Zr2Au3Al (space group Fmmm, #69) / r2SCAN meta-GGA / lightness in the CIE L*a*b* color space: 82 / a* value: -2 / CIE b*: 5 / C*: 6
MgAg2Ga2 (space group C2/m) / r2SCAN meta-GGA / lightness in the CIE L*a*b* color space: 90 / a* value: -1 / CIE b*: 2 / C*: 2